Computed values

Within r²SCAN, B on Ga's site next to a vacancy of Ga in wurtzite GaN [P63mc] (net spin 2 μB at charge +1 and 3 μB at charge 0) (remark: the same atoms are lower as another defect; may be a broken-symmetry spin state; the spin is unsure; such values missed their lab check) is found to have a relaxation energy in charge state +1, from the equilibrium geometry of charge state 0 of 0.30 eV, a Huang–Rhys factor S for relaxation in charge state +1 from the geometry of charge state 0 of 6.9, a ħω_eff, charge state q = +1, along the +1/0 configuration coordinate of 30 meV, a relaxation energy in charge state 0, from the equilibrium geometry of charge state +1 of 0.31 eV, a Huang–Rhys factor S for relaxation in charge state 0 from the geometry of charge state +1 of 7.1 and a ħω_eff, charge state q = 0, along the +1/0 configuration coordinate of 31 meV.
3-hexyne adsorbed on hydroxylated anatase TiO2(001), with 4.7 terminal OH per nm² (coverage 0.78 per nm², intact) was studied in r²SCAN+rVV10 (remark: the real surface's reconstruction is left out), where its adsorbate charge state from Bader charge analysis (net charge, electron gain negative) equals 0.06 e and its adsorption-induced vacuum level shift equals -0.28 eV.
the reaction Ti(CH3)Cl3(g) + 2 SiCl4(g) + 6 H2(g) → TiSi2(s) + CH4(g) + 11 HCl(g) was studied in RPBE//rev-vdW-DF2 (remark: this method missed its lab check, putting depositions too far uphill), where its reaction energy without zero-point or thermal corrections equals 6.75 eV, its Gibbs free energy change at 200 °C for gaseous reactants and products each at 1 bar equals 4.73 eV, its Gibbs free energy change at 300 °C for gaseous reactants and products each at 1 bar equals 4.28 eV and its Gibbs free energy change at 400 °C for gaseous reactants and products each at 1 bar equals 3.84 eV.
Within optB88-vdW//rev-vdW-DF2, CH₃NH(ads) → CH₃(ads) + NH(ads) on RhSi(011) with Si termination, MnP structure type, axes b < a < c (remark: the same calculation in rev-vdW-DF2 missed its lab check) is found to have an activation barrier relative to the adsorbed reactant of 2.73 eV.
Within HISS, the nitrogen-on-oxygen substitutional defect in Ga₂O₃ (amorphous) (mean over sites) (remark: a learned potential made the glass; not checked against measurements, and a related check on crystals missed) is found to have a (+/-) CTL below the CBM of 2.02 eV and a (+/-) CTL above the VBM of 2.59 eV.
The reaction RuCp2 → Ru(C5H5)* + C5H5* (RuCp2 = bis(cyclopentadienyl)ruthenium) on amorphous HfO₂ with 6.7×10¹⁴ OH/cm² (1.19 nm² cell, gas at 10 Pa) was studied in transition-state theory on r²SCAN+rVV10 (remark: this method missed its lab check on sticking probabilities; a higher saddle may lie on the way; a lower path may exist; crowded by its periodic images; one patch of a glass that a learned potential made; the saddle covers only part of the step; the saddle may be that of another motion; with estimated vibrations), where its log10(ν / s⁻¹) of the reaction out of the adsorbed state at 250 °C equals 11.8 and its log10 of the rate constant from the adsorbed state in s⁻¹ at 250 °C equals -14.2.
an O vacancy in a stack of monoclinic ZrO2(010) between TiN(001) electrodes (2.0 Å from the electrode's outer plane at interface 2, at a site bonded to 1 Ti + 2 Zr, 9.2×10¹³ per cm²) was studied in LAK (remark: one site in one model), where its defect-to-electrode electron transfer (Bader charge analysis) equals 0.53.
Within ωB97M-V//ωB97X-D3(BJ), gaseous OsH4 (name: osmium tetrahydride) is found to have an Os 5d character of the added electron's orbital in the geometry-optimised anion of 68 %, a H 1s character of the added electron's orbital in the geometry-optimised anion of 25 %, a fraction of the relaxed anion's excess-electron orbital outside the occupied free-atom shells of 7 % and an excess-electron orbital RMS radius (optimised anion) of 1.6 Å.
An O atom (bonded to 1 In and 2 Ga; 2.83 Å from the defect) at an O vacancy holding two H (charge +2; as one H on metal and a hydroxyl; the missing O was bonded to 2 Ga and 1 Zn; nearest metals Ga at 1.8 Å, Ga at 1.9 Å, Zn at 2.5 Å, Zn at 3.9 Å and Ga at 3.9 Å) in am-InGaZnO₄ was studied in HSE06 on r²SCAN geometries (remark: such values missed their lab check; a learned potential made the glass), where its electric quadrupole coupling constant C_Q of the O-17 nucleus equals 6.67 MHz.
Within B3LYP-D4/C-PCM with 12 explicit outer waters, aqueous [Co(H2O)6]²⁺ (octahedral, quartet) is found to have an average Co–O distance to the coordinated water molecules of 2.141 Å, an average number of HBs donated to the outer solvating waters of 12 and an average hydrogen-bond number ⟨N_HB⟩ (donor: outer waters, acceptor: solute) of 4.3.
Within transition-state theory on ωB97M-V//r²SCAN+rVV10, the reaction O-H* + Mo(cht)(CO)3 → O-Mo(CO)3(cht·H)* (Mo(cht)(CO)3 = tricarbonyl(cycloheptatriene)molybdenum) at a full inhibitor layer of trimethoxy(propyl)silane (bound by Si(nPr)(OMe)3 + H* → SiC5H13O2* + CH4O; 2.8 per nm²) on amorphous SiO₂ with 4.1×10¹⁴ OH/cm² (1.45 nm² cell, gas at 10 Pa) (remark: not checked against measurements; from a constrained structure, not a true saddle; one patch of a glass that a learned potential made; the final products' energy is unknown; the slab has a lower form; with estimated vibrations) is found to have a log10 of net reaction events per site per second at 150 °C, disregarding competing reactions of -28.3, a log10 of net reaction events per site per second at 250 °C, disregarding competing reactions of -23.2 and a log10 of net reaction events per site per second at 350 °C, disregarding competing reactions of -19.7.
the reaction TiOBr₂(g) → TiBr₂(g) + O(g) was studied in ωB97M-V//ωB97X-D3(BJ) (remark: not checked against measurements; unsure, as CCSD(T) disagrees), where its ΔE_diss(0 K) equals 6.22 eV.
Within r²SCAN+rVV10, one H2O molecule in non-crystalline SiOₓ of composition x = 1.75 (Si₄₀O₇₀ cell) (at one cell's lowest site, centred 2.71 Å from the nearest atom of the undisturbed glass, closest contact H to O 2.06 Å, at rest) (remark: the glass is a bond-switching model) is found to have a 7th highest harmonic normal-mode frequency of the gas species with the glass network fixed of 220 cm⁻¹, a 8th highest harmonic normal-mode frequency of the gas species with the glass network fixed of 190 cm⁻¹ and a 9th highest harmonic normal-mode frequency of the gas species with the glass network fixed of 150 cm⁻¹.
Within r²SCAN on PBEsol geometries, chemical (antisite) disorder in titanium aluminide [P4/mmm] (long-range order parameter 0.75, where 1 is ordered and 0 random) is found to have an estimated relative weight of Ti states in the Fermi-level PDOS of 97 % and an estimated relative weight of Al states in the Fermi-level PDOS of 3 %.
Ca₅Cu₂Cd [I4/mcm] (r2SCAN structure) was studied in r²SCAN + spin-orbit coupling + Boltzmann transport with a constant mean free path (remark: the same calculation in r2SCAN missed its lab check; a component's sign depends on the scattering that is assumed), where its ordinary Hall coefficient R_0 at 295 K in a weak field parallel to a (negative for electron-like carriers) equals -0.723 ×10⁻¹⁰ m³/C, its low-field ordinary Hall coefficient R_H at 295 K for B ∥ c equals -0.190 ×10⁻¹⁰ m³/C and its directionally averaged low-field Hall coefficient R_0 at T = 295 K equals -0.545 ×10⁻¹⁰ m³/C.
Within r²SCAN-D4//ωB97X-D3(BJ), the gas-phase dissociative ionization e⁻ + Ge(SiMe3)Cl3 → GeCl3⁺ + SiMe3 + 2 e⁻ (remark: not checked against measurements) is found to have a minimum energy thermochemically required for the reaction at 0 K of 11.78 eV.